Simulation summary

According to r²SCAN+rVV10, a (011) slab of P2Cl4 in P2_1/c has a surface energy σ of 0.11 J m⁻².